Computed values

crystal, system, method, remark, result
"ZrO2(001) (monoclinic phase, bare surface)", "etch step CF3I(g) → CF3 (on 1 O and 1 Zr) + I (on 2 Zr), with the surface's O-Zr formed (CF3I breaking its C-I bond), 1.07 nm² surface cell", r2SCAN+rVV10, "the surface is metastable, as it has a lower form", Bader charge of the reacting Zr atom at the transition state 2.61 e; Bader charge of the reacting O atom at the transition state -1.14 e; Bader charge of the reacting C atom at the transition state 1.94 e; Bader charge of the reacting I atom at the transition state -0.19 e
β-ZrF4(100), "ligand transfer F* + TiBr4 → Br* + TiFBr3, which hands Br to a top Zr atom (originally bonded to 6 F), 1.54 nm² cell", r2SCAN+rVV10, the saddle may be that of another motion, Bader charge of the reacting Zr atom at the transition state 2.79 e; Bader charge of the reacting F atom at the transition state -0.75 e; Bader charge of the reacting Ti atom at the transition state 2.02 e; Bader charge of the reacting Br atom at the transition state -0.55 e